Computed values

HSE06 gives Ba4Zr2SnPbO12 (No. 139) (remark: doubtful: it includes the strain energy of another functional's geometry) an excess enthalpy over a mechanical mixture of P4/mmm Ba2ZrPbO6 and P4/mmm Ba2ZrSnO6 of -1.454 meV per atom.